DFT results

crystal  space group  system  theory  result  measured
orthorhombic Zn3S2Te  #44  -  r2SCAN+SOC  computed min. direct gap 1.638 eV  -
cubic NbGaF6  #225  -  HSE12  computed min. direct gap 4.417 eV  -
tetragonal CaSiN2 (calcium silicon nitride)  #122  -  HSEsol  computed min. direct gap 5.481 eV; hole effective mass (harmonic mean over directions) 1.209 mₑ  CaSiN2 (orthorhombic, Pbca): optical gap = 4.16 eV (approximate value, diffuse reflection spectrum)
monoclinic Rb2Cd2SSe2  #12  (110) facet, 8.1 Å thick  DFT (PBEsol)  computed min. direct gap 1.845 eV  -